With DFT (PBEsol), we obtain for BaCoO2H in P4/mmm an elastic stiffness coefficient c13 of 88.60 GPa, an elastic stiffness coefficient c33 of 187.4 GPa, an elastic stiffness coefficient c44 of 91.98 GPa, a maximum atom-resolved spin moment of 1.576 μB, a Voigt-Reuss-Hill Poisson ratio ν_VRH of 0.260 and a polycrystalline longitudinal sound velocity of 5.935 km/s.
Calculations on TaFeAs in P-62m with DFT (r2SCAN) (remark: doubtful: it relaxed to a cell whose proportions differ from the given one's by over 8%) yield an elastic stiffness coefficient c13 of 168.2 GPa, an elastic stiffness coefficient c33 of 305.5 GPa, an elastic stiffness coefficient c44 of 113.4 GPa, a maximum atom-resolved spin moment of 2.275 μB, a Voigt-Reuss-Hill Poisson ratio ν_VRH of 0.322 and a polycrystalline longitudinal sound velocity of 5.059 km/s.